Simulation summary

r2SCAN+U predicts that Mg₃₀MnCrO₃₂ (P4/mmm) has a volumetric mass density of 3.72 g cm⁻³ and an energy above the convex hull of competing phases of 24 meV atom⁻¹. r2SCAN gives AlZr₃N₂ (P6₃/mmc) a volumetric mass density of 6.11 g cm⁻³, an energy above the convex hull of competing phases of 47 meV atom⁻¹, a cohesion energy of 6.48 eV per atom and a DOS(E_F) of 0.39 per eV per atom. r2SCAN predicts that V₅Mn₄Ru (P4/mmm) has a volumetric mass density of 7.19 g cm⁻³, an energy above the convex hull of competing phases of 10 meV atom⁻¹, a cohesion energy of 4.50 eV per atom and a DOS(E_F) of 0.63 per eV per atom. r2SCAN predicts that Al₅Te₄Se₄ (F-43m) has a volumetric mass density of 4.64 g cm⁻³, an energy above the convex hull of competing phases of 142 meV atom⁻¹, a cohesion energy of 3.50 eV per atom and a DOS(E_F) of 0.73 per eV per atom. r2SCAN predicts that La₂ScAl₃ (R-3m) has a volumetric mass density of 4.58 g cm⁻³, an energy above the convex hull of competing phases of 7 meV atom⁻¹ and a DOS(E_F) of 0.46 per eV per atom. r2SCAN gives La2Zn5Sn (Cmcm) a volumetric mass density of 6.96 g cm⁻³, an energy above the convex hull of competing phases of 1 meV atom⁻¹, a cohesion energy of 2.83 eV per atom and a DOS(E_F) of 0.47 per eV per atom. r2SCAN predicts that Y6Al3O (Cmc21) has a volumetric mass density of 4.09 g cm⁻³, an energy above the convex hull of competing phases of 87 meV atom⁻¹, a cohesion energy of 4.69 eV per atom and a DOS(E_F) of 0.68 per eV per atom. r2SCAN+rVV10 gives Mg₄ZnO₅ (C2/m) a volumetric mass density of 4.33 g cm⁻³, an energy above the convex hull of competing phases of 14 meV atom⁻¹ and a cohesion energy of 5.06 eV per atom. r2SCAN gives CaTa₂N₄ (Cmcm) a volumetric mass density of 9.14 g cm⁻³, an energy above the convex hull of competing phases of -32 meV atom⁻¹ and a cohesion energy of 6.70 eV per atom. r2SCAN+rVV10 gives wolframite-type ScTaO₄ a volumetric mass density of 6.94 g cm⁻³, an energy above the convex hull of competing phases of -75 meV atom⁻¹ and a cohesion energy of 7.49 eV per atom. PBEsol gives SrCu₂As₂ (I4/mmm) a volumetric mass density of 6.58 g cm⁻³, an energy above the convex hull of competing phases of 24 meV atom⁻¹ and a DOS(E_F) of 0.40 per eV per atom. r2SCAN+U+rVV10 predicts that CuNbO₃F (P-1) has a volumetric mass density of 5.05 g cm⁻³ and an energy above the convex hull of competing phases of 6 meV atom⁻¹. r2SCAN gives Y₃Co₂B₂N₃ (I4/mmm) a volumetric mass density of 6.25 g cm⁻³, an energy above the convex hull of competing phases of -3 meV atom⁻¹, a cohesion energy of 6.16 eV per atom and a DOS(E_F) of 0.21 per eV per atom. r2SCAN+rVV10 predicts that AuSb (Fm-3m) has a volumetric mass density of 11.62 g cm⁻³, an energy above the convex hull of competing phases of 32 meV atom⁻¹, a cohesion energy of 3.31 eV per atom and a DOS(E_F) of 0.46 per eV per atom. rev-vdW-DF2 predicts that Pt2B (Pnnm) has a volumetric mass density of 16.87 g cm⁻³, an energy above the convex hull of competing phases of -37 meV atom⁻¹ and a DOS(E_F) of 0.22 per eV per atom. r2SCAN predicts that La₂Cu₂Sn (Cmmm) has a volumetric mass density of 7.11 g cm⁻³, an energy above the convex hull of competing phases of 52 meV atom⁻¹, a cohesion energy of 4.24 eV per atom and a DOS(E_F) of 0.70 per eV per atom.